Computed values

According to r2SCAN+rVV10, trisilylamine adsorbed on β-Si3N4(0001) with 6.0 F and 6.0 NH per nm² (coverage 0.67 per nm², intact) has a shortest nonbonded Si···F distance between adsorbate Si and surface F of 3.07 Å and a largest adsorption-induced change in Si-N bond length of 0.015 Å.
According to transition-state theory on r2SCAN+rVV10, trimethylgallium adsorbed on a full inhibitor layer of aniline (bound by aniline + OH* → C6H6N* + H2O; 4.5 per nm²), less one molecule per cell, on non-crystalline Al2O3 with 7.2 surface OH groups per square nanometer (1.11 nm² surface unit cell) (remark: not checked against measurements; one patch of a glass that a learned potential made; the slab has a lower form; with estimated vibrations) has an Arrhenius desorption activation energy of the intact molecule at 250 °C of 0.83 eV, a lg(A/s⁻¹) for desorption of the undissociated molecule, T = 250 °C of 16.1, a base-10 logarithm of the rate constant for desorption of the intact molecule in s⁻¹ at 150 °C of 6.2, a base-10 logarithm of the rate constant for desorption of the intact molecule in s⁻¹ at 250 °C of 8.1 and a base-10 logarithm of the rate constant for desorption of the intact molecule in s⁻¹ at 350 °C of 9.4.
According to r2SCAN+rVV10 with HSE06 band edges, a germanium-for-boron substitution (Ge_B) in h-boron nitride (P6_3/mmc) (dopant-favourable growth limit, (Δμ_Ge, Δμ_B) = (0, -1.77) eV with respect to the elements) (remark: not converged with the cell's size; not checked against measurements) has an E_form at the VBM (q = +1) of 1.17 eV, an E_form at the VBM (q = 0) of 3.92 eV, an E_form at the VBM (q = -1) of 7.10 eV and a midgap formation energy of 3.92 eV.
At the ωB97M-V//PBE0-D3(BJ) level, the gas-phase reaction CrCp(CO)2(NO) → CrCp(CO)2 + NO (remark: not checked against measurements; unsure, as CCSD(T) disagrees) shows a reaction enthalpy for bond cleavage at 298 K of 206.5 kJ mol⁻¹, a Gibbs free energy of reaction at 298 K and 1 bar of 150 kJ mol⁻¹, a Gibbs free energy of reaction at 500 K and 1 bar of 111 kJ mol⁻¹ and a Gibbs free energy of reaction at 700 K and 1 bar of 73 kJ mol⁻¹.
According to DFT-HSE06, a vacant N site near the interface of SiO2 on Si3N4 (d = 3.1 Å from interface 1 into a-Si3N4, local coordination 3 × Si) (remark: one site in one model; this method missed its lab check) has an E_t − E_v (0/-1), a-SiO2 of 5.04 eV and a thermodynamic transition level (0/-1), energy below the conduction band minimum of amorphous SiO2 of 2.43 eV.
At the one-shot HSE06 on r2SCAN+rVV10 orbitals and geometries level, a free-standing (100) film of 7 cation layers cut from polar orthorhombic (Pmn21) HfO2 (indexed on a 3.4 × 5.1 × 3.8 Å cell, bare) (remark: not checked against measurements; it may have no barrier to the lower form; only metastable) shows a surface formation energy (mean of both faces) of 1.85 J/m2 and an excess energy over the monoclinic bulk crystal (space group P21/c) of 775.9 meV per cation.
At the r2SCAN+rVV10 level, an I atom (bonded to H) of gaseous hydrogen iodide (HI) (isolated molecule) shows an I-H bond distance of 1.61 Å.
According to HSE06-D3(BJ)//r2SCAN+rVV10 with a ωB97M-V cluster correction, the etch step (*O)3Si(OH) + HF(g) + H2O(g) → (*O)3SiF + H2O(g) + H2O(g) (HF replacing OH, with H2O as the proton's relay) on amorphous SiO2 with 1.4 free OH per nm² (at the Si that starts bonded to O at 1.62, O at 1.64, O at 1.64 and O at 1.66 Å, whose 1.62 Å bond breaks, 1.45 nm² cell) (remark: not checked against measurements; one patch of a glass that a learned potential made; one site of one small amorphous model; other bonds change too; the surface is metastable, as it has a lower form) has a ΔE_rxn with reactants and products at infinite separation of -0.40 eV, a final-state energy relative to the separated reactants (products still adsorbed) of -1.15 eV and an E_des (both gaseous products together) of 0.75 eV.
According to transition-state theory on r2SCAN+rVV10, the reaction Al-O + H2O → Al-OH + H-O of one molecule with one Al-O bond in Al2SiO5 in the amorphous state (attack at the Al of one AlO5 unit, on a typical 1.87 Å bond whose leaving O is shared by 4 Al at 84°, 123° and 138° to it) (remark: not checked against measurements; a learned potential made the glass; other bonds change too; the highest of 2 saddles; includes the molecule's move from another atom, where it may react more easily; no tunnelling or back reaction) has a log10 of the pre-exponential factor in s⁻¹ at 25 °C, including the zero-point contribution of 13.7, a log10 of the pre-exponential factor in s⁻¹ at 400 °C, including the zero-point contribution of 13.6 and a log10 of the pre-exponential factor in s⁻¹ at 900 °C, including the zero-point contribution of 13.6.
According to r2SCAN molecular dynamics, one impact of a neutral 5 eV H atom on bare W(110) (incident along the normal, aimed at a point 0.1 Å from the highest W atom, on a line that passes 0.10 Å from W at the top and 1.48 Å from W 2.1 Å below the top, slab at 0 K, depths below the host's highest atom, negative above it) (remark: one trajectory, not a mean; leaves out the loss to the electrons, which may be larger) has a net potential-energy increase ΔE_p after 0.3 fs of -0.41 eV, a net potential-energy increase ΔE_p after 2.2 fs of -1.64 eV, a net potential-energy increase ΔE_p after 3.9 fs of -2.11 eV, a net potential-energy increase ΔE_p after 5.9 fs of 5.02 eV, a net potential-energy increase ΔE_p after 6.8 fs of 1.29 eV and a net potential-energy increase ΔE_p after 8.7 fs of -2.23 eV.
At the r2SCAN+rVV10 level, a short-circuited TiN(111)/Hf0.5Zr0.5O2(001)/TiN(111) capacitor with a polar Pca2_1 film and Ti-terminated electrodes (8 cation planes thick, ordered alloy, rock-salt TiN strained to fit the film, abrupt single-domain model, polarization counted from cubic fluorite, polarized from bottom to top, with one O vacancy between cation planes 1 and 2 from the bottom, on a site that is fourfold in the bulk, one per 79 Å², neutral cell, planes counted from the interface that the polarization points away from) (remark: not checked against measurements; the film became distorted at an interface) shows an avg. cation Bader charge, cation plane no. 7 of 2.54 e and an avg. cation Bader charge, cation plane no. 8 of 1.96 e.
At the rev-vdW-DF2 level, Ru(Me-amd)2 adsorbed on Ru(10-11) (Me-amd: N,N'-dimethylacetamidinate) shows a nearest-neighbor distance from adsorbate Ru to surface Ru of 2.59 Å, a shortest adsorbate-to-substrate N–Ru bond distance of 2.03 Å, a shortest adsorbate-to-substrate C–Ru bond distance of 2.15 Å, a longest intra-adsorbate Ru-N bond length of 2.08 Å, a longest intra-adsorbate C-N bond length of 1.48 Å and a r(C–C) within the adsorbate of 1.51 Å.
According to DFT-r2SCAN, an O atom (bonded to 3 In and 1 Ga; 3.98 Å from the defect) at interstitial H (charge -1; as H on metal; nearest metals In at 1.9 Å, In at 2.0 Å, Ga at 3.0 Å, In at 3.1 Å and In at 3.4 Å) in non-crystalline In-Ga oxide of metal composition In:Ga = 3:1 (remark: such values missed their lab check; a learned potential made the glass; usually not the lowest form at this charge; includes a lasting rearrangement of the glass) has a ¹⁷O C_Q of -2.57 MHz and an asymmetry parameter of the nuclear quadrupole interaction of 0.47.
According to r2SCAN+rVV10, the etch step *TiF2 + HF(g) → *TiF2-F + H (on 1 O) (HF splitting its H-F bond; once the site has reacted with 2 HF) on clean anatase TiO2(101) (surface unit cell of 1.16 nm²) (remark: not checked against measurements; other bonds change too) has an energy of the lowest-lying product found for the same dissociation relative to the separated reactants (connectivity may differ from that written) of -1.23 eV.
At the rev-vdW-DF2//r2SCAN+rVV10 level, HfCl4 adsorbed on pristine (100) surface of TiN (1.16 nm² surface unit cell) (remark: not checked against measurements) shows an energy of molecular adsorption, with negative values meaning bound of -3.20 eV.
According to ωB97M-V/SMD//B3LYP-D4, water attack facilitated by H2SO4(aq) on the SiN_x model cluster Si(NH2)3-N(SiH3)2 with rupture of the Si–N bond (with 3 extra water molecules treated explicitly, 1 mol L⁻¹ preassembled etchant, via an associative pathway) (remark: this method missed its lab check) has a Gibbs free energy of the fourth transition state (Si-N bond cleavage) relative to the separated reactants at 25 °C of -34.1 kJ mol⁻¹ and a ΔG(separated reactants → product complex) at 25 °C of -129.8 kJ mol⁻¹.